DFT results

At the harmonic transition-state theory on optB88-vdW//rev-vdW-DF2 level, the reaction AlH3* + CuCl* → AlH3Cl* + Cu* on Cu(111) (remark: the same calculation in rev-vdW-DF2 missed its lab check on barriers; a lower path, on which other bonds change too, may exist; further bonds break past the saddle) shows a log10 of the forward rate constant in s⁻¹ (200 °C, per site at unit coverages) of 10.2, a log10 of the forward rate constant in s⁻¹ (300 °C, per site at unit coverages) of 10.6, a log10 of the forward rate constant in s⁻¹ (400 °C, per site at unit coverages) of 10.9 and a log10 of the backward rate constant in s⁻¹ (300 °C, per site at unit coverages) of 7.6.

At the PBE0-D3(BJ)/SMD//B3LYP-D4 with no outer waters level, the reaction of [Hg(H2O)6]²⁺ with C2H3O2⁻ in water to give [Hg(C2H3O2)(H2O)3]⁺ and 3 H2O (ligand, in any protonation state: acetate) (remark: the same calculation in ωB97M-V/SMD missed its lab check; the method's mean absolute error on like measurements is 8.8 log units) shows a log10 of the binding constant at 25 °C of 11.3.

According to r2SCAN+rVV10, a 4-atom Cu cluster on TiN(111), with a full layer of O in the places of the next N, and H on one O in three (adsorbed without reacting with the surface) (remark: this method missed its lab check; an idealized termination; the flat form isn't level) has an energy of the heaped or upright form less the flat-lying form of -1.45 eV.

According to transition-state theory on rev-vdW-DF2//r2SCAN+rVV10, the reaction O-H* + Hf(NMe2)4 → O-Hf(NMe2)3* + HNMe2 (Hf(NMe2)4 = tetrakis(dimethylamido)hafnium) at a full inhibitor layer of aniline (bound by aniline + OH* → C6H6N* + H2O; 4.2 per nm²), less one molecule per cell, on OH-terminated amorphous HfO2 (6.7 OH nm⁻²) (surface cell area 1.19 nm², p = 10 Pa) (remark: not checked against measurements; a surface atom is drawn up, over an unknown barrier; an unconfirmed saddle; one patch of a glass that a learned potential made; with estimated vibrations) has a log10 of the net rate per site in s⁻¹, ignoring competing reactions (150 °C) of -11.6, a log10 of the net rate per site in s⁻¹, ignoring competing reactions (250 °C) of -10.6 and a log10 of the net rate per site in s⁻¹, ignoring competing reactions (350 °C) of -9.8.

According to r2SCAN, Ta migration by the interstitial mechanism in W2N [I41/amd] has a Bader charge of Ta (at the transition state) of 0.94 e, a magnetic moment of Ta (at the transition state) of 0.0 μB, a relaxation volume (at the transition state) of 28.6 Å³, a shortest Ta-N distance (at the transition state) of 2.11 Å and a shortest Ta-W distance (at the transition state) of 2.30 Å.

According to LAK on r2SCAN geometries, an H atom (neighbours Ga at 1.66 Å (which has 3 O), Zn at 1.86 Å (3 O); nearest O at 2.74 and 2.77 Å) at an O vacancy holding one H (charge +1; as H on metal; the missing O was bonded to 1 In, 1 Ga and 1 Zn; nearest metals Ga at 2.0 Å, Zn at 2.0 Å, In at 2.5 Å, Zn at 3.2 Å and In at 3.4 Å) in non-crystalline InGaZnO4 (remark: such values missed their lab check, which had only other elements; a learned potential made the glass) has a quadrupole coupling C_Q of ²H of 0.051 MHz and a field-gradient asymmetry η of 0.52.

At the HSE06-D3(BJ)//r2SCAN+rVV10 level, the reaction O-H* + Hf(NMe2)4 → O-Hf(NMe2)3* + HNMe2 (first ligand exchange) on GaN(0001), with OH on three in four of the top Ga atoms and H2O on the rest (1.05 nm² surface cell) (remark: not checked against measurements; includes a rearrangement after desorption; other bonds change too; the polar slab has an unscreened field) shows a desorption energy of the gaseous product of -0.73 eV.

According to harmonic transition-state theory on RPBE//rev-vdW-DF2, the reaction CH3CH2CH3* → CH3CH2CH2* + H* on Al/Co-terminated CoAl(110) (remark: the reactant is unbound in this method, so this means little) has a log10 of the forward rate constant in s⁻¹ (200 °C) of 4.0, a log10 of the forward rate constant in s⁻¹ (300 °C) of 5.4 and a log10 of the forward rate constant in s⁻¹ (400 °C) of 6.4.

According to PBEsol ΔSCF on r2SCAN+rVV10 geometries, a C atom (bonded to H, 2 C and Pt; one of 4 alike) of gaseous (1,5-cyclooctadiene)dimethylplatinum (PtMe2(cod)) (isolated molecule) (remark: its lab check passed, but lacked some of these elements) has a core-level C 1s binding energy (from the vacuum level, calibrated to one measured line) of 290.25 eV and a core-level C 1s binding-energy shift (relative to C bonded to 4 H in gaseous CH4) of -0.59 eV.

According to HSE06, substitutional F at the O site in a-InGaZnO with In:Ga:Zn = 3:1:1 (oxygen position formerly bound to four indium atoms at 2.12, 2.24, 2.34 and 2.37 Å, Fermi level at the bottom of the conduction band, relative to half a molecule each of F2 and O2) (remark: a learned potential made the glass; not checked against measurements; one site in one model; the ion has left its site, so it's more like an interstitial near a neutral vacancy) has a formation energy (charge -1) of 0.74 eV.

At the HSE06 level, P42/nmc-phase ZrO2 whose cation sites are 9.38% Ba and whose O sites are 4.69% vacant, the vacancies compensating the dopant (no applied stress, one SQS realization with cell contents Zr29Ba3O61) (remark: not checked against measurements; the tetragonal cell is distorted, and is tetragonal only on average) shows a theoretical band gap (counting any defect levels) of 5.28 eV.

According to PBE0-D3(BJ)//ωB97X-D3(BJ), the reactant complex of the gas-phase oxidative addition Ru(dmbd)(CO)2 + HCl → RuH(dmbd)Cl(CO)2 (singlet; dmbd: 2,3-dimethylbutadiene) (remark: not checked against measurements) has an enthalpy at 298 K relative to the separated reactants of -41.9 kJ/mol.

According to rev-vdW-DF2, H atom transfer from adsorbed CH3NCH to the Si-terminated CoSi2(111) surface, leaving CH2NCH* has a C-H distance in the transition state (breaking bond) of 1.73 Å, a magnitude of the transition state's imaginary frequency (rigid slab) of 611 cm-1, a net Bader charge on the adsorbate in the transition state of -1.56 e and a zero-point correction to the forward barrier of -0.18 eV.

According to r2SCAN-D4//rev-vdW-DF2, solid W(C5Me5)(C4H6)(NO) (C4H6 has SMILES C=CC=C) (molecular crystal, space group P21/c, Z = 4 in the primitive cell, hypothetical structure based on the Mo analogue) (remark: the same calculation in rev-vdW-DF2 missed its lab check on differences between like compounds) has a static sublimation energy (no vibrations) of 109.7 kJ/mol, a sublimation enthalpy at 298 K (estimated as the static energy minus 2RT) of 104.8 kJ/mol and a D4 dispersion part of the static sublimation energy of 62.7 kJ/mol.

At the rev-vdW-DF2 level, the SiO/Mo(321) adsorption system shows a shortest bond from adsorbate O to surface Mo of 2.15 Å, a shortest bond from adsorbate Si to surface Mo of 2.49 Å and a O-Si bond length within the adsorbate of 1.74 Å.

At the r2SCAN+rVV10 level, monoclinic (P21/c) ZrO2 with Gd on 6.25% of the cation sites and compensating vacancies on 1.56% of the O sites (clamped to the polar phase's (001) plane at +1% biaxial strain, in its own lowest orientation, one quasi-random Zr30Gd2O63 cell) (remark: not checked against measurements) shows a mean static permittivity (at fixed strain) of 20.1, a static permittivity normal to the film (at fixed strain, with its long axis along the film's normal and its twofold axis in the film's plane) of 16.9, a mean optical permittivity of 4.82, a lowest principal static permittivity (at fixed strain) of 16.6, a middle principal static permittivity (at fixed strain) of 21.4 and a highest principal static permittivity (at fixed strain) of 22.2.

According to HSE06, interstitial H near the interfaces of the HfO2/SiO2 stack on Si(001) (interface 1 (upper (001) face of Si, against SiO2), 6.5 Å deep in Si, 2 bonded Si neighbours when charged +1, 1 when charged -1) (remark: one site in one model; its depth differs with its charge) has a net spin moment (charge state +1) of 0.00 μB, a length of the H atom's shortest bond, to Si (charge state +1) of 1.595 Å and an intrinsic atomic orbital (IAO) charge of the H atom (charge state +1) of -0.13 e.

At the rev-vdW-DF2 level, Mo(HN(CH3)2)(N(CH3)2)2(NH) adsorbed on Mo/N-terminated β-Mo2N(001) (remark: this method missed its lab check) shows a formation energy (against Mo(s), CH4(g), NH3(g) and H2(g)) of 2.19 eV.

At the PBEsol ΔSCF on r2SCAN+rVV10 geometries level, a surface O atom (bonded to Si, and to W of the adsorbate; 0.4 Å below the adsorbate-free surface's top heavy atom; one of 3 alike) beside the adsorbed product of the step O-H* + (O)2WF4* → (O)3WF3* + HF (earlier: WF6 binds at O-H and loses F as HF, then the grafted group loses F as HF to another O-H) on amorphous SiO2 with 4.1 OH per nm² (coverage 0.69 per nm²) (remark: its lab check passed, but had no case like this; one small patch, and a learned potential made the glass; the surface is metastable, as it has a lower form; the product may have lower forms) shows a core-level O 1s binding energy (from the vacuum level of the adsorbate-free surface, calibrated to one measured line) of 537.75 eV and a core-level O 1s binding-energy shift (relative to the substrate's own line) of -0.41 eV.

At the r2SCAN level, a vacancy of O next to a vacancy of O in θ-Al2O3 [C2/m] (in its lowest form at each charge) (remark: the supercell may bias an open shell's anisotropy; not checked against measurements) shows a slope of the formation energy with tensile biaxial strain in the (001) plane (charge -1, Fermi level at the valence band top) of 26 meV/% and a slope of the formation energy with tensile strain under uniaxial stress along [100] (charge -1, Fermi level at the valence band top) of -13 meV/%.

According to r2SCAN on r2SCAN+rVV10 geometries, a surface W atom (bonded to 10 W, and to 2 C of the adsorbate; 0.1 Å above the adsorbate-free surface's top heavy atom) beside the adsorbed product of the step CoCp(CO)2 → Co(C5H5)(CO)* + CO* on clean (110) surface of tungsten (areal coverage of 0.88 per square nanometer) (remark: the product may have lower forms) has a Bader charge of W (ground state) of 0.46 e and a Bader charge of W (with the core hole, counting its charge) of -0.13 e.

At the HSE06 on r2SCAN geometries level, an O atom (bonded to 1 Ga and 3 Zn at 1.92 to 2.04 Å) in amorphous mixed oxide of indium, gallium and zinc in the atomic proportions 1:1:4 (non-defective cell, melt-quench realization 3) (remark: such values missed their lab check; a learned potential made the glass) shows a quadrupole coupling C_Q of ¹⁷O of -2.83 MHz.

According to RPBE on r2SCAN+rVV10 geometries, WZ AlN(0001) between N-terminated WN(0001) plates with no voltage across them (idealized single-domain stack with sharp interfaces, film of 8 cation planes, its in-plane lattice imposed on WN (NiAs prototype)) (remark: the same calculation in HSE06 missed its lab check; an electrode reconstructed; sensitive to spin) has an electron barrier (interface that the polarization points away from) of 3.52 eV, an electron barrier (interface that the polarization points toward) of 3.60 eV, a hole barrier (interface that the polarization points away from) of 0.83 eV and a hole barrier (interface that the polarization points toward) of 0.74 eV.

According to PBEsol (partly with r2SCAN force constants) + T-matrix and Boltzmann transport, a Zn-for-B substitution in zinc blende boron monoarsenide (1E20 defects/cc, defect charge -1, free-carrier scattering off) (remark: the same calculation in r2SCAN missed its lab check on dopants that give free carriers) has a mean phonon-defect scattering rate (1.5 THz) of 0.39 ns⁻¹, a mean phonon-defect scattering rate (2 THz) of 1.7 ns⁻¹, a mean phonon-defect scattering rate (3 THz) of 89 ns⁻¹, a mean phonon-defect scattering rate (4 THz) of 85 ns⁻¹, a mean phonon-defect scattering rate (6 THz) of 53 ns⁻¹ and a mean phonon-defect scattering rate (8 THz) of 34 ns⁻¹.

At the r2SCAN+rVV10 level, GaEt3 adsorbed on Si0.5Ge0.5(100), with OH on each dimer's Si and H on its Ge, on alternate sides of the row (molecularly adsorbed at 0.82 per nm²) (remark: one random arrangement of the alloy) shows a shortest bond from adsorbate Ga to surface O of 2.17 Å and a largest change in Ga-C bond length on adsorption of 0.025 Å.

According to r2SCAN, single-layer Ga2Se3 with an α-In2Se3-type structure (under -1% biaxial strain, homogeneous polarization switching with fixed lattice constants) (remark: not checked against measurements) has a switching barrier of 42.36 meV per 5-atom cell.

According to r2SCAN on r2SCAN+rVV10 geometries, a Cl atom (bonded to Hf, and to Al of the surface; one of 2 alike) of intact adsorbed HfCl4 on clean (111) surface of aluminum (areal coverage of 0.91 per square nanometer) has a Bader charge of Cl (ground state) of -0.79 e, a Bader charge of Cl (with the core hole, counting its charge) of -0.12 e and an adsorbate's gain of Bader electrons with the core hole (which overstates the charge transfer) of 0.55.

At the rev-vdW-DF2 level, pyridine adsorbed on bare Pt(111) (coverage 0.94 per nm², intact) (remark: the same calculation in r2SCAN+rVV10 missed its lab check) shows an adsorption energy (negative if bound) of -1.71 eV.

At the RPBE on r2SCAN geometries level, Cr substituting for Al at the (112) antiphase boundary in NiAl [Pm-3m, No. 221] (1/2[11-1] translation across the fault plane) (remark: not checked against measurements) shows a segregation energy (on the site nearest the fault plane, negative if bound) of -0.261 eV.

At the ωB97M(2)//PBE0-D3(BJ) level, the gas-phase reaction As(nPr)3 → AsH(nPr)2 + propene (remark: not checked against measurements) shows an activation enthalpy at 298 K (one step) of 278.0 kJ/mol.

At the r2SCAN + SOC + Boltzmann transport with a constant mean free path level, Li2LaTa2O7 [I4/mmm, No. 139] (crystal structure from r2SCAN) (remark: the same calculation in r2SCAN missed its lab check; the mean Hall coefficient's sign depends on the scattering that is assumed; so anisotropic that a polycrystal's value can lie far from the mean; numerically unsure, as it hardly conducts in one direction) shows an ordinary weak-field Hall coefficient at 295 K (negative if electron-like) (field along a) of -4.50 ×10⁻¹⁰ m³/C, an ordinary weak-field Hall coefficient at 295 K (negative if electron-like) (field along c) of -8.95 ×10⁻¹⁰ m³/C and an ordinary weak-field Hall coefficient at 295 K (negative if electron-like) (averaged over directions) of -5.98 ×10⁻¹⁰ m³/C.

According to rev-vdW-DF2, the NO/Ru(10-15) adsorption system (remark: this method missed its lab check) has an adsorption energy (negative if bound) of -3.22 eV and a formation energy (against NH3(g), H2O(g) and H2(g)) of 0.99 eV.